Computed values

Calculations on the sixth transition state in the aqueous oxidation of the In-P bond of In(OH)2(H2O)-PH2 (a cluster model of InP) by H2O2 (3 further explicit waters, etchant at 1 mol/L, multistep oxidation; at this point: In-P breaks) with B3LYP-D4/C-PCM yield an In–P(leaving group) distance of 3.878 Å and an abs(ν_imag) of 75 cm^-1.

With B3LYP-D4/C-PCM, we obtain for the fifth transition state in the aqueous oxidation of the In-P bond of In(OH)2(H2O)-PH2 (a cluster model of InP) by H2O2 (3 further explicit waters, etchant at 1 mol/L, multistep oxidation; at this point: 2 H transfers) an In–P(leaving group) distance of 2.660 Å and an abs(ν_imag) of 734 cm^-1.